DFT-PBEsol run on BaCaF2Br2 [P4mm] finished: electron effective mass = 0.56 m_e
DFT-HSE06 run on stannite Cu2HgSiTe4 [I-42m], +1.6% uniaxial strain along [100] finished: calculated lowest direct band-gap energy E_dir = 0.771 eV
PET-OMat-S+D3(BJ) (machine-learned potential) run on HgZn2SSe2 [Imm2, #44] finished: formation energy from the elements = -0.5 eV/atom
HISS run on titanium niobium carbide (TiNbC) [Cm, #8] finished: cell volume per atom = 13 A^3/atom
DFT-PBEsol run on barium gold aluminum germanide (BaAuAl2Ge) [I4mm, #107] finished: single-crystal elastic constant C33 = 108.5 GPa, single-crystal elastic constant C44 = 53.02 GPa, unscreened plasma energy averaged over polarisation directions = 3.769 eV, ωp (basal plane) = 4.304 eV, intraband plasma frequency ωp (E ∥ c) = 2.358 eV, directionally averaged resistivity–mean free path product = 22.99 10⁻¹⁶ Ω m²
PBEsol+D3(BJ) run on HgZnSi2Bi4 [I-4] finished: D(E) averaged from about 0.2 eV below to about 0.2 eV above EF = 0.097 states/eV per atom
WC run on ordered AlAs0.8Sb0.2 [I-4m2, #119] (remark: doubtful: it includes the strain energy of another functional's geometry) finished: formation energy from the elements = -0.4 eV/atom
MS2 run on ScAgNiSn intermetallic [F-43m, #216] finished: formation energy from the elements = -0.4 eV/atom